A Cl atom (in Cl3Hf; bonded to Hf, and to Ru of the surface; one of 2 alike) of the adsorbed product of the step HfCl4 → HfCl3* + Cl* on clean Ru(0001) (areal coverage of 0.99 per square nanometer) was studied in r2SCAN on r2SCAN+rVV10 geometries (remark: the product may have lower forms), where its Bader effective charge of chlorine in the ground state equals -0.59 e, its Bader atomic charge q(Cl) in the core-hole final state, hole charge counted equals -0.04 e and its gain in QTAIM electron population of the adsorbate due to the core hole (exaggerates the charge transfer) equals 0.62.
Within r2SCAN on r2SCAN+rVV10 geometries, a Cl atom (bonded to Si of the surface) of reacted BCl3 (split into BCl2 (on O) and Cl (on Si)) on F-terminated amorphous SiO₂ (4.1 F nm⁻²) (areal coverage of 0.69 per square nanometer) (remark: one small patch, and a learned potential made the glass; the surface is metastable, as it has a lower form; other products may be lower) is found to have a Bader effective charge of chlorine in the ground state of -0.74 e, a Bader atomic charge q(Cl) in the core-hole final state, hole charge counted of 0.04 e and a gain in QTAIM electron population of the adsorbate due to the core hole (exaggerates the charge transfer) of 0.20.
Within r2SCAN on r2SCAN+rVV10 geometries, a Cl atom (in Cl2Si; bonded to Si; one of 2 alike) of reacted SiCl2 (turned into Cl2H2NSi (with NH2 from the slab, on Si)) on Si₃N₄(0001) (β phase, NH₂: 6.0 nm⁻², NH: 6.0 nm⁻²) (areal coverage of 0.67 per square nanometer) (remark: other products may be lower) is found to have a Bader effective charge of chlorine in the ground state of -0.77 e, a Bader atomic charge q(Cl) in the core-hole final state, hole charge counted of -0.03 e and a gain in QTAIM electron population of the adsorbate due to the core hole (exaggerates the charge transfer) of 0.34.
A Cl atom (in Cl2Hf; bonded to Hf, and to Hf of the surface) of the adsorbed product of the step O-H* + O-HfCl3* → (O)2HfCl2* + HCl (earlier: HfCl4 binds at O-H and loses Cl as HCl) on surface-hydroxylated m-HfO₂(1̄11) (2.3 OH_t and 2.3 OH_br per nm²) (areal coverage of 0.76 per square nanometer) was studied in r2SCAN on r2SCAN+rVV10 geometries (remark: the product may have lower forms), where its Bader effective charge of chlorine in the ground state equals -0.66 e, its Bader atomic charge q(Cl) in the core-hole final state, hole charge counted equals 0.07 e and its gain in QTAIM electron population of the adsorbate due to the core hole (exaggerates the charge transfer) equals 0.22.
A Cl atom (bonded to Si, and to W of the surface) of intact adsorbed SiMe3Cl on clean W(110) (areal coverage of 0.88 per square nanometer) was studied in r2SCAN on r2SCAN+rVV10 geometries (remark: at best metastable, as a reacted form is lower), where its Bader effective charge of chlorine in the ground state equals -0.78 e, its Bader atomic charge q(Cl) in the core-hole final state, hole charge counted equals -0.15 e and its gain in QTAIM electron population of the adsorbate due to the core hole (exaggerates the charge transfer) equals 0.36.
A Cl atom (in Cl3Ti; bonded to Ti, and to Al of the surface) of reacted TiCl4 (split into Cl3Ti (on Al and O) and Cl (on Al)) on bare a-Al₂O₃ (areal coverage of 0.90 per square nanometer) was studied in r2SCAN on r2SCAN+rVV10 geometries (remark: one small patch, and a learned potential made the glass; other products may be lower), where its Bader effective charge of chlorine in the ground state equals -0.70 e, its Bader atomic charge q(Cl) in the core-hole final state, hole charge counted equals 0.02 e and its gain in QTAIM electron population of the adsorbate due to the core hole (exaggerates the charge transfer) equals 0.19.
A Cl atom (bonded to 3 Mo of the surface; one of 2 alike) of reacted TiCl4 (split into Cl2Ti (on Mo) and 2 × Cl (on Mo)) on clean Mo(110) (areal coverage of 0.89 per square nanometer) was studied in r2SCAN on r2SCAN+rVV10 geometries (remark: other products may be lower), where its Bader effective charge of chlorine in the ground state equals -0.67 e, its Bader atomic charge q(Cl) in the core-hole final state, hole charge counted equals -0.14 e and its gain in QTAIM electron population of the adsorbate due to the core hole (exaggerates the charge transfer) equals 0.55.
A Cl atom (in Cl3MoO; bonded to Mo, and to 2 Cu of the surface) of reacted MoOCl4 (split into Cl3MoO (on Cu) and Cl (on Cu)) on clean Cu(111) (areal coverage of 1.14 per square nanometer) was studied in r2SCAN on r2SCAN+rVV10 geometries (remark: other products may be lower), where its Bader effective charge of chlorine in the ground state equals -0.55 e, its Bader atomic charge q(Cl) in the core-hole final state, hole charge counted equals -0.03 e and its gain in QTAIM electron population of the adsorbate due to the core hole (exaggerates the charge transfer) equals 0.65.
Within r2SCAN on r2SCAN+rVV10 geometries, a surface Cl atom (bonded to Hf of the adsorbate; 2.6 Å above the adsorbate-free surface's top heavy atom) beside reacted HfCp2Me2 (split into C11H13ClHf (with Cl from the slab, with no bond to the surface) and CH3 (on Si)) on Cl-terminated Si(100)-(2×1) (one Cl per dimer atom) (areal coverage of 0.85 per square nanometer) (remark: other products may be lower) is found to have a Bader effective charge of chlorine in the ground state of -0.67 e and a Bader atomic charge q(Cl) in the core-hole final state, hole charge counted of 0.05 e.
A Cl atom (in Cl3Nb; bonded to Nb, and to Ru of the surface) of reacted NbCl5 (split into Cl3Nb (on Al and Ru) and 2 × Cl (on Al and Ru)) on bare (110) face of RuAl (areal coverage of 1.00 per square nanometer) was studied in r2SCAN on r2SCAN+rVV10 geometries (remark: other products may be lower), where its Bader effective charge of chlorine in the ground state equals -0.54 e, its Bader atomic charge q(Cl) in the core-hole final state, hole charge counted equals -0.03 e and its gain in QTAIM electron population of the adsorbate due to the core hole (exaggerates the charge transfer) equals 0.73.
A Cl atom (bonded to Cl, and to O of the surface) of intact adsorbed Cl2 on bare a-InGaZnO₄ (areal coverage of 0.86 per square nanometer) was studied in r2SCAN on r2SCAN+rVV10 geometries (remark: one small patch, and a learned potential made the glass; partly dissociated, with a bond stretched by over 18%; at best metastable, as a reacted form is lower; less sure, as electrons probably drifted into a level that the hole pulls down), where its Bader atomic charge q(Cl) in the core-hole final state, hole charge counted equals 0.35 e and its gain in QTAIM electron population of the adsorbate due to the core hole (exaggerates the charge transfer) equals 0.50.
Within r2SCAN on r2SCAN+rVV10 geometries, a Cl atom (bonded to Hf, and to Ni of the surface; one of 2 alike) of intact adsorbed HfCl4 on clean NiSi(010) slab (Miller indices referred to the Pnma cell with b shortest) (areal coverage of 0.89 per square nanometer) (remark: the thin slab distorts; the surface is metastable, as it has a lower form) is found to have a Bader effective charge of chlorine in the ground state of -0.61 e, a Bader atomic charge q(Cl) in the core-hole final state, hole charge counted of -0.02 e and a gain in QTAIM electron population of the adsorbate due to the core hole (exaggerates the charge transfer) of 0.57.
A Cl atom (in Cl3OW; bonded to W) of reacted WOCl4 (split into Cl3OW (on Ir) and Cl (on Ir)) on bare Ir(111) (coverage 0.98 per nm²) was studied in r2SCAN on r2SCAN+rVV10 geometries (remark: other products may be lower), where its Bader effective charge of chlorine in the ground state equals -0.51 e.